Relaxed structures from a DFT study of Cu on In's site at the P core of the 30° Shockley partial in InP (F-43m)

They can include metastable forms and reference structures, such as a clean host or a free molecule. Learned potentials proposed many of the starting structures, and made any amorphous part.

The defect in the dipole's cell (CuIn287P288, charge -1, net moment 1 μB), relaxed in r2SCAN:
576
Lattice="22.3452 -20.4671 0.9988 21.172 20.4671 -0.9253 0 0 16.707" pbc="T T T"
P 13.007 9.774 -0.412
In 27.548 7.222 -0.256
P 27.515 9.779 -0.256
In 15.433 10.62 -0.28
In 29.909 10.652 -0.34
P 15.47 13.185 -0.251
P 17.884 6.371 -0.234
P 25.142 6.374 -0.197
In 20.301 7.217 -0.197
P 20.284 9.775 -0.209
In 22.697 10.627 -0.204
P 22.707 13.185 -0.162
In 17.894 14.038 -0.172
In 25.114 14.041 -0.197
In 25.213 3.818 -0.138
P 17.972 16.597 -0.076
P 25.146 16.596 -0.111
In 20.396 17.469 -0.054
In 22.932 0.413 0.021
In 27.998 -2.98 0.233
In 13.55 -2.992 0.298
P 30.533 -7.233 0.39
P 32.979 -3.743 0.367
In 11.176 -6.543 0.483
In 32.953 -6.325 0.482
P 11.232 -4.035 0.487
P 8.741 -7.276 0.625
In 6.365 -2.992 0.742
In 35.42 -2.929 0.849
P 6.424 -0.433 0.864
In 4.089 0.468 0.991
P 42.97 -0.44 1.103
In 40.575 0.425 1.17
P 4.414 3.005 1.248
P 35.624 -0.396 1.281
In 6.87 3.832 1.303
P 6.927 6.389 1.42
In 35.928 3.888 1.519
P 9.984 -0.625 1.625
P 35.969 6.44 1.56
In 9.376 7.18 1.599
P 11.891 2.909 1.706
P 33.522 3.128 1.689
In 31.145 7.291 1.703
P 31.13 9.837 1.732
In 11.799 10.662 1.658
In 14.294 3.809 1.826
P 14.243 6.373 1.754
P 28.762 6.388 1.826
In 16.664 7.219 1.844
P 16.656 9.781 1.82
In 26.312 10.629 1.84
P 19.168 2.972 1.942
In 28.824 3.827 1.886
P 21.519 6.372 1.899
In 23.931 7.221 1.891
P 23.904 9.778 1.882
In 19.075 10.629 1.878
P 19.098 13.189 1.919
P 26.31 13.185 1.878
In 21.513 14.045 1.936
P 31.266 -0.454 1.977
P 26.425 2.969 1.954
In 21.581 3.815 1.962
P 21.577 16.604 2.031
In 23.991 17.472 2.003
P 16.894 -0.43 2.146
P 24.171 -0.442 2.106
In 12.277 0.389 2.078
In 19.302 0.42 2.112
In 26.572 0.414 2.069
P 19.533 -17.481 2.3
In 21.941 -16.619 2.252
P 22.008 -14.06 2.337
In 24.426 -13.211 2.342
In 21.994 -6.391 2.34
P 21.927 -3.836 2.262
In 17.09 -2.977 2.298
In 24.34 -2.993 2.268
In 33.511 0.661 2.331
In 17.201 -13.189 2.4
P 24.447 -10.651 2.373
P 17.201 -10.635 2.43
In 19.61 -9.791 2.378
In 26.87 -9.809 2.416
P 19.583 -7.236 2.36
P 26.858 -7.248 2.384
In 14.748 -6.392 2.449
P 14.701 -3.841 2.411
P 29.235 -3.84 2.355
In 31.655 -2.952 2.392
In 29.282 -6.399 2.458
In 9.976 -3.085 2.47
P 31.734 -10.703 2.555
In 12.374 -9.808 2.568
P 12.353 -7.259 2.609
P 34.167 -7.225 2.597
In 7.539 -6.425 2.721
In 36.602 -6.404 2.825
P 7.571 -3.877 2.783
In 7.851 0.431 2.804
P 36.664 -3.843 2.919
In 39.111 -3.01 3.018
P 2.993 -0.436 3.1
P 39.375 -0.46 3.239
In 0.602 0.435 3.162
In 36.984 0.375 3.351
P 8.14 2.934 3.38
P 37.1 2.96 3.572
In 10.606 3.711 3.735
P 10.589 6.3 3.724
In 34.773 7.274 3.666
In 32.379 3.988 3.805
P 32.344 6.517 3.796
In 13.005 7.205 3.825
P 13.009 9.782 3.768
In 29.927 10.664 3.833
P 17.887 6.372 3.947
In 27.554 7.238 3.916
P 27.525 9.794 3.919
In 15.434 10.633 3.898
P 15.46 13.198 3.927
P 15.523 2.968 3.961
P 30.035 2.968 3.962
In 17.945 3.813 4.021
In 25.211 3.821 4.034
P 25.149 6.378 3.976
In 20.304 7.22 3.984
P 20.289 9.779 3.968
In 22.702 10.633 3.975
P 22.721 13.194 4.015
In 17.886 14.04 4.01
In 25.131 14.055 3.981
In 30.122 0.388 4.105
P 22.808 2.97 4.058
P 17.951 16.599 4.113
P 25.201 16.617 4.065
In 20.374 17.465 4.128
P 27.731 -0.452 4.195
P 20.559 -0.435 4.19
In 15.652 0.42 4.226
In 22.956 0.417 4.179
P 23.136 -17.474 4.338
In 25.559 -16.613 4.342
In 20.713 -2.986 4.343
In 18.319 -16.626 4.398
P 25.634 -14.055 4.435
In 20.798 -13.208 4.431
P 23.208 -7.242 4.436
In 18.374 -6.39 4.45
P 18.313 -3.837 4.379
P 25.564 -3.846 4.376
In 27.984 -2.995 4.417
P 13.218 -0.428 4.358
P 18.389 -14.062 4.476
In 28.062 -13.211 4.5
P 20.813 -10.647 4.465
P 28.095 -10.647 4.516
In 16 -9.791 4.53
In 23.229 -9.8 4.457
P 15.971 -7.241 4.523
In 25.629 -6.402 4.461
P 32.994 -3.732 4.541
In 13.479 -2.973 4.482
P 13.6 -10.65 4.623
In 30.528 -9.806 4.623
P 30.538 -7.229 4.564
In 11.117 -6.345 4.674
In 32.958 -6.317 4.656
P 11.059 -3.756 4.692
P 8.736 -7.251 4.801
In 6.447 -2.992 4.912
In 35.462 -2.972 5.019
P 6.755 -0.433 5.003
In 4.31 0.428 5.14
In 33.596 0.654 5.132
P 42.892 -0.442 5.292
In 40.502 0.428 5.372
P 4.452 2.984 5.414
P 35.843 -0.471 5.484
In 6.894 3.816 5.465
P 6.938 6.38 5.585
In 35.953 3.898 5.678
P 35.977 6.448 5.743
In 9.373 7.198 5.783
In 11.8 10.67 5.836
P 11.843 2.886 5.929
P 33.566 3.106 5.862
P 14.231 6.358 5.941
In 31.139 7.301 5.902
P 31.128 9.844 5.915
In 14.275 3.79 6.028
In 28.812 3.832 6.029
P 28.756 6.392 5.999
In 16.657 7.213 6.023
P 16.652 9.776 5.995
In 26.313 10.624 6.017
P 19.188 2.976 6.123
P 26.415 2.97 6.127
In 21.597 3.82 6.141
P 21.527 6.376 6.076
In 23.937 7.221 6.065
P 23.905 9.778 6.059
In 19.073 10.625 6.054
P 19.1 13.185 6.092
P 26.305 13.179 6.062
In 21.515 14.045 6.108
P 31.471 -0.382 6.179
P 21.583 16.604 6.196
In 23.994 17.48 6.162
P 16.962 -0.434 6.277
P 24.139 -0.444 6.293
In 19.355 0.424 6.264
In 26.531 0.415 6.267
In 21.927 -16.616 6.431
P 21.922 -3.836 6.447
In 24.334 -2.994 6.449
P 19.516 -17.479 6.476
P 22.003 -14.057 6.514
In 24.419 -13.2 6.519
P 24.449 -10.641 6.548
P 19.579 -7.234 6.544
In 21.991 -6.391 6.52
P 14.706 -3.847 6.547
P 29.262 -3.818 6.527
In 17.099 -2.985 6.456
In 17.207 -13.182 6.578
P 17.2 -10.627 6.618
In 19.61 -9.789 6.559
In 26.874 -9.798 6.596
P 26.869 -7.236 6.56
In 14.757 -6.4 6.613
In 29.296 -6.383 6.633
In 31.685 -2.908 6.567
In 12.122 0.405 6.579
P 31.734 -10.691 6.733
In 12.375 -9.816 6.705
P 12.36 -7.269 6.702
P 34.165 -7.22 6.775
In 7.534 -6.442 6.911
In 9.939 -3.089 6.928
In 36.6 -6.404 7.016
P 7.538 -3.897 7.006
P 36.652 -3.845 7.127
In 39.093 -2.994 7.208
P 3.017 -0.425 7.194
In 7.699 0.448 7.242
In 0.62 0.436 7.281
P 39.318 -0.441 7.462
In 36.925 0.453 7.605
P 8.098 2.969 7.583
P 9.951 -0.619 7.765
P 37.101 3.009 7.761
In 34.761 7.289 7.843
P 10.579 6.318 7.906
P 13.009 9.788 7.945
In 10.575 3.735 7.959
In 32.365 3.907 7.953
P 32.353 6.461 7.963
In 12.999 7.212 8.01
In 29.911 10.65 8.016
P 15.553 2.975 8.14
P 29.998 3.002 8.127
P 17.895 6.387 8.123
In 27.549 7.221 8.098
P 20.288 9.783 8.146
P 27.516 9.778 8.099
In 15.437 10.628 8.077
P 15.472 13.192 8.104
In 30.177 0.454 8.208
P 22.809 2.968 8.242
In 17.963 3.833 8.195
In 25.215 3.818 8.216
P 25.143 6.375 8.157
In 20.312 7.226 8.16
In 22.701 10.63 8.152
P 22.706 13.187 8.193
In 17.896 14.042 8.183
In 25.113 14.04 8.16
P 25.141 16.594 8.245
P 27.782 -0.435 8.339
P 17.973 16.6 8.278
In 20.398 17.47 8.302
P 20.53 -0.43 8.391
In 15.856 0.439 8.39
In 22.934 0.414 8.373
P 23.143 -17.474 8.503
In 25.568 -16.615 8.501
P 25.577 -3.837 8.549
In 20.698 -2.981 8.523
P 13.516 -0.464 8.539
In 18.332 -16.617 8.583
P 25.636 -14.056 8.6
In 20.803 -13.204 8.611
P 20.82 -10.645 8.641
In 23.234 -9.797 8.636
P 23.217 -7.239 8.611
In 18.36 -6.384 8.631
In 25.635 -6.394 8.636
P 18.292 -3.829 8.562
In 27.998 -2.98 8.585
P 18.394 -14.056 8.654
In 28.067 -13.223 8.669
P 28.095 -10.656 8.69
In 15.982 -9.779 8.712
P 15.949 -7.221 8.715
P 30.534 -7.232 8.744
P 32.98 -3.742 8.721
In 13.557 -3.017 8.668
P 13.574 -10.621 8.804
In 30.525 -9.808 8.804
In 11.182 -6.555 8.845
In 32.954 -6.324 8.836
P 11.234 -4.042 8.86
P 8.742 -7.277 8.98
In 6.36 -2.999 9.102
In 35.421 -2.929 9.203
P 6.409 -0.438 9.239
In 4.075 0.47 9.354
P 42.972 -0.439 9.458
In 40.576 0.424 9.524
P 35.624 -0.395 9.634
P 4.414 3.006 9.601
In 6.872 3.83 9.667
P 6.926 6.389 9.775
In 35.928 3.889 9.872
P 35.97 6.44 9.913
P 10.003 -0.625 10.01
P 33.522 3.129 10.043
In 9.37 7.192 9.977
In 11.799 10.665 10.018
P 11.887 2.912 10.088
P 14.243 6.378 10.115
In 31.147 7.295 10.058
P 31.133 9.841 10.089
In 14.294 3.814 10.2
In 28.826 3.829 10.241
P 28.764 6.39 10.181
In 16.664 7.223 10.203
In 23.935 7.224 10.246
P 16.656 9.784 10.176
P 23.907 9.781 10.238
In 19.075 10.631 10.234
In 26.315 10.631 10.195
P 26.313 13.187 10.233
P 31.265 -0.453 10.33
P 19.179 2.977 10.306
P 26.427 2.971 10.309
In 21.59 3.821 10.32
P 21.524 6.377 10.256
P 19.098 13.191 10.274
In 21.514 14.046 10.292
In 26.574 0.416 10.421
P 21.578 16.604 10.387
In 23.992 17.473 10.362
P 16.941 -0.421 10.544
P 24.174 -0.44 10.459
In 19.337 0.427 10.488
In 21.94 -16.619 10.605
P 21.929 -3.836 10.615
In 24.341 -2.991 10.621
In 12.279 0.409 10.605
P 19.532 -17.482 10.653
P 22.009 -14.06 10.69
In 24.426 -13.211 10.696
P 24.447 -10.65 10.725
In 19.611 -9.791 10.73
P 19.585 -7.236 10.712
P 26.858 -7.247 10.737
In 21.995 -6.39 10.692
P 29.234 -3.839 10.708
In 17.096 -2.971 10.655
In 31.655 -2.951 10.745
In 33.511 0.661 10.684
In 17.201 -13.189 10.752
P 17.202 -10.635 10.782
In 26.87 -9.807 10.77
In 14.747 -6.368 10.819
In 29.282 -6.398 10.812
P 14.697 -3.81 10.8
In 9.978 -3.086 10.848
P 31.731 -10.694 10.915
In 12.377 -9.804 10.926
P 12.358 -7.255 10.973
P 34.167 -7.223 10.953
In 7.542 -6.426 11.078
P 7.572 -3.877 11.139
In 36.602 -6.403 11.181
In 7.847 0.433 11.173
P 36.664 -3.842 11.274
In 39.111 -3.01 11.373
P 2.99 -0.435 11.464
In 0.6 0.435 11.52
P 39.375 -0.459 11.593
In 36.984 0.375 11.704
P 8.15 2.935 11.73
P 37.1 2.96 11.925
In 34.775 7.274 12.02
P 10.586 6.285 12.082
P 32.345 6.518 12.15
P 13.008 9.775 12.125
In 10.63 3.685 12.167
In 32.38 3.989 12.159
In 12.995 7.194 12.192
In 29.931 10.675 12.19
P 15.517 2.963 12.321
P 30.035 2.969 12.316
P 17.884 6.37 12.302
P 25.153 6.382 12.331
In 20.301 7.219 12.339
In 27.557 7.243 12.271
P 20.288 9.779 12.323
P 27.53 9.8 12.274
In 15.43 10.628 12.256
In 22.702 10.634 12.33
P 15.459 13.194 12.282
In 25.135 14.058 12.337
P 22.814 2.972 12.415
In 17.934 3.81 12.379
In 25.215 3.824 12.389
P 22.724 13.195 12.369
In 17.884 14.038 12.365
P 25.21 16.619 12.421
P 27.732 -0.451 12.548
In 22.972 0.419 12.539
In 30.123 0.388 12.458
P 17.951 16.597 12.468
In 20.373 17.464 12.483
P 20.581 -0.436 12.559
In 15.612 0.409 12.591
P 23.135 -17.473 12.691
In 25.557 -16.613 12.696
P 18.319 -3.839 12.733
P 25.565 -3.846 12.73
In 20.717 -2.987 12.698
In 18.32 -16.627 12.75
P 18.39 -14.063 12.828
P 25.633 -14.055 12.788
In 20.799 -13.208 12.784
P 20.814 -10.648 12.817
In 23.229 -9.8 12.811
P 23.209 -7.242 12.789
In 18.378 -6.389 12.804
In 25.629 -6.402 12.815
In 27.985 -2.995 12.771
In 28.061 -13.212 12.857
P 28.094 -10.647 12.87
In 16.002 -9.791 12.881
P 15.976 -7.242 12.876
P 30.537 -7.226 12.92
P 32.993 -3.731 12.895
In 13.479 -2.872 12.873
P 13.169 -0.323 12.918
P 13.603 -10.651 12.979
In 30.525 -9.802 12.982
In 11.125 -6.323 13.036
In 32.957 -6.316 13.011
P 11.078 -3.736 13.056
P 8.745 -7.239 13.157
In 6.457 -2.986 13.275
In 35.461 -2.971 13.374
P 6.765 -0.431 13.369
In 4.321 0.429 13.501
In 33.596 0.653 13.485
P 42.889 -0.443 13.648
In 40.5 0.428 13.727
P 35.843 -0.471 13.837
P 4.45 2.985 13.766
In 6.895 3.807 13.815
P 6.939 6.375 13.936
In 35.954 3.897 14.031
P 35.978 6.446 14.096
In 9.377 7.191 14.139
P 33.566 3.105 14.215
In 11.798 10.666 14.19
P 11.798 2.636 14.261
P 14.206 6.294 14.291
In 31.139 7.303 14.255
P 16.641 9.751 14.348
P 31.129 9.846 14.269
In 14.168 3.694 14.37
In 28.813 3.833 14.383
P 21.527 6.377 14.43
P 28.757 6.393 14.353
In 16.627 7.179 14.375
In 23.938 7.225 14.419
P 23.911 9.783 14.413
In 19.062 10.612 14.408
In 26.319 10.637 14.371
P 19.096 13.175 14.445
P 26.322 13.195 14.415
P 31.471 -0.382 14.533
P 19.185 2.973 14.475
P 26.417 2.971 14.482
In 21.594 3.82 14.494
In 21.511 14.04 14.462
P 21.583 16.6 14.549
In 23.995 17.479 14.515
P 16.965 -0.439 14.623
In 19.35 0.422 14.619
In 26.536 0.416 14.623
P 24.146 -0.445 14.653
P 19.515 -17.479 14.83
In 21.927 -16.616 14.785
P 21.925 -3.838 14.802
In 17.094 -2.985 14.808
In 24.336 -2.995 14.804
P 22.003 -14.057 14.868
In 17.208 -13.185 14.93
In 24.419 -13.2 14.873
P 24.448 -10.641 14.902
In 19.612 -9.79 14.912
In 26.873 -9.798 14.95
P 19.582 -7.235 14.898
P 26.868 -7.236 14.914
In 21.993 -6.392 14.874
P 14.707 -3.851 14.896
P 29.262 -3.817 14.882
In 31.684 -2.908 14.921
Cu 12.102 0.379 14.937
P 17.203 -10.632 14.967
In 14.758 -6.396 14.961
In 29.294 -6.381 14.988
P 31.732 -10.695 15.087
In 12.376 -9.814 15.059
P 12.362 -7.269 15.056
P 34.164 -7.223 15.128
In 7.552 -6.408 15.265
In 9.982 -2.975 15.276
In 36.598 -6.406 15.37
P 7.583 -3.857 15.363
P 36.651 -3.847 15.481
P 3.015 -0.426 15.546
In 39.091 -2.995 15.562
In 0.621 0.436 15.634
In 7.777 0.437 15.595
P 39.316 -0.442 15.817
P 8.091 2.971 15.935
In 36.924 0.453 15.959
P 10.1 -0.494 16.087
P 37.101 3.009 16.116
In 10.596 3.67 16.231
P 10.583 6.277 16.245
In 34.761 7.287 16.196
In 32.365 3.905 16.307
P 32.353 6.46 16.315
In 12.991 7.194 16.348
P 15.526 2.947 16.473
P 29.999 3.002 16.481
In 17.932 3.812 16.538
In 30.178 0.453 16.563
P 22.808 2.967 16.594
P 13.385 -0.483 16.662
P 20.529 -0.433 16.743
P 27.784 -0.435 16.695
In 15.744 0.395 16.689
P 23.143 -17.474 16.857
In 18.332 -16.617 16.937
In 25.568 -16.615 16.855
P 18.293 -3.831 16.914
P 25.578 -3.838 16.905
In 20.697 -2.984 16.876
P 18.394 -14.056 17.009
P 25.636 -14.057 16.954
In 20.802 -13.204 16.965
In 28.068 -13.226 17.018
P 28.095 -10.658 17.043
P 20.82 -10.646 16.995
In 23.234 -9.797 16.99
P 23.216 -7.24 16.966
In 18.361 -6.385 16.984
In 25.635 -6.395 16.99
In 15.985 -9.787 17.061
P 15.954 -7.233 17.057
P 13.575 -10.624 17.156
In 30.524 -9.809 17.156
